[harmonic phonons in HSE06 (as a correction to r2SCAN's)] rhombohedral WSc6O12 (No. 148): average vibrational frequency calculated with the HSE06 hybrid functional = 380 cm-1, HSE06 zero-point energy = 70.6 meV per atom, phonon ω_min over cell-doubling q (HSE06, < 0 if imaginary) = 77 cm-1, maximum phonon frequency (HSE06) = 863 cm-1, 1D u_rms (O, 0 K, HSE06) = 0.0545 Å, average O force constant calculated with the HSE06 hybrid functional = 218 N/m
[harmonic phonons in HSE06 (as a correction to r2SCAN's)] monoclinic ordered BeSnAs1.5P0.5 (No. 5): average vibrational frequency calculated with the HSE06 hybrid functional = 260 cm-1, HSE06 zero-point energy = 48.3 meV per atom, phonon ω_min over cell-doubling q (HSE06, < 0 if imaginary) = 63 cm-1, maximum phonon frequency (HSE06) = 570 cm-1, average Sn force constant calculated with the HSE06 hybrid functional = 190 N/m, average vibrational frequency of Sn (HSE06) = 144 cm-1